First-principles data

Compound; Symmetry; Case; Functional; Result
rh-diindium trioxide; -; -1% equibiaxial strain in (0001); PET-OMat-S (machine-learned potential); "energy relative to the unstrained cell 2.382 meV/atom; mean in-plane stress, positive in tension -2.885 GPa"
LiMnSeTe; Cm, No. 8; uniaxially strained by +3% along [100]; PET-OMat-S (machine-learned potential); "energy relative to the unstrained cell 1.332 meV/atom; uniaxial stress, positive in tension 0.648 GPa"